Calculated properties

ordered Ga$_{0.8}$Al$_{0.2}$Sb in #8 ((11-20) biaxial strain, ε = -1.6%) was studied in PBEsol, where its energy relative to the unstrained cell equals 5.351 meV/atom and its mean in-plane stress, positive in tension equals -1.820 GPa. CaAt2 in P-3m1 (+3% biaxial strain in the (0001) plane) was studied in PET-MAD-S 1.6+D3(BJ) (machine-learned potential), where its energy relative to the unstrained cell equals 5.473 meV/atom and its mean in-plane stress, positive in tension equals 0.664 GPa. Within r²SCAN, M-diniobium pentoxide (+2% uniaxial strain parallel to [110]) is found to have an energy relative to the unstrained cell of 4.583 meV/atom and a uniaxial stress, positive in tension of 4.861 GPa. Within PET-MAD-S 1.6 (machine-learned potential), ordered K$_{0.5}$Na$_{0.5}$CuTe$_{0.5}$Se$_{0.5}$ in #164 (strained +1.8% in shear between [11-20] and [1-100]) is found to have an energy relative to the unstrained cell of 0.808 meV/atom and a shear stress of 0.592 GPa.